Calculated properties

According to r²SCAN on HSE06 geometries, a nearest-neighbor V_Al–N_O pair in alpha-aluminum oxide [No. 167] (charge -1, spin 1/2, about C1 symmetry, nucleus: O with 4 Al at 1.87 to 1.97 Å, 2.78 Å from the atom with the most spin) has an eQV_zz/h at the ¹⁷O nucleus of 2.30 MHz and a Voronoi spin population of the atom of 0.018 electrons.
At the ωB97X-D3(BJ) level, the reactant complex of the gas-phase reaction Zr(N(CH3)2)4 + HOSiH2OSiH2OH → Zr(OSiH2OSiH2OH)(N(CH3)2)3 + HN(CH3)2 (singlet; second reactant: a molecular model of a pair of neighbouring silanols; surface modeled: silica) shows a Mayer bond order for the additional inter-reactant N-Si bond of 0.73 and a Σq_Hirshfeld (atoms of reactant 1) of 0.14 e.
At the HSE06 on r²SCAN geometries level, an O atom (bonded to 2 In and 1 Zn; 2.93 Å from the defect) at interstitial H (charge -1; as a hydroxyl; nearest metals Ga at 2.3 Å, Zn at 2.4 Å, Zn at 2.5 Å, Zn at 2.5 Å and In at 3.1 Å) in amorphous phase of In-Ga-Zn-O with 1:1:2 cation stoichiometry (remark: such values missed their lab check; a learned potential made the glass; it may ionize in a larger cell; metals trap two of the electrons, and in HSE06 such forms are almost never as stable as charge +1) shows a ¹⁷O C_Q of 6.00 MHz.
According to B3LYP-D4/C-PCM, the first transition state for Ge–O bond cleavage in GeCl2(OH)-OGeH3 (GeO2 cluster model) by HCl in water (3 further explicit waters, etchant at 1 mol/L, its parts already together, associative path; at this point: Ge-Cl forms) has a Ge(central)–O(leaving) bond length of 1.772 Å, a magnitude of the imaginary vibrational frequency of 81 cm-1, a forming Ge–Cl bond distance of 2.770 Å and an angle between the forming bond and the leaving-group bond of 84 deg.
At the r²SCAN-D4//ωB97X-D3(BJ) level, the product complex of the gas-phase protolysis NiCp2 + HCl → NiCpCl + CpH (triplet) (remark: not checked against measurements) shows an enthalpy relative to the separated reactants at 298 K of -21.6 kJ mol⁻¹.
At the scalar-relativistic r²SCAN level, an isolated Cd⁰–Sn⁰ atom pair (lowest state found, E(AB) − E(A) − E(B)) (remark: not checked against measurements) shows an interaction energy ΔE_int at 2.4 Å of -0.342 eV and an interaction energy ΔE_int at 2.6 Å of -0.713 eV.
According to DFT-r2SCAN, a Ga atom (with a share of the trapped electrons; neighbours O at 1.84, 1.92 and 1.95 Å; nearest metal Zn at 2.35 Å; 2.82 Å from the defect) at interstitial H (charge -1; as a hydroxyl; nearest metals Zn at 2.3 Å, In at 2.6 Å, Ga at 2.7 Å, In at 2.8 Å and Ga at 2.8 Å) in amorphous In-Ga-Zn oxide (In:Ga:Zn = 1:1:4) (remark: such values missed their lab check; a learned potential made the glass; it may ionize in a larger cell; metals trap two of the electrons, and in HSE06 such forms are almost never as stable as charge +1) has a nuclear quadrupole coupling constant C_Q of ⁷¹Ga of -23.9 MHz and a quadrupolar asymmetry parameter ηQ of 0.39.
According to DFT-HSE06, V_O in an W(110)/a-HfO2/W(110) stack with 6.2 extra O atoms per nm² (N = 8.8×10¹³ cm⁻², 1.4 Å from the electrode's outermost plane at interface 2, site with 1 Hf and 3 W bonds) (remark: one site in one model) has a ΔN_Bader of the electrode due to the defect (positive for electrons gained) of 1.13.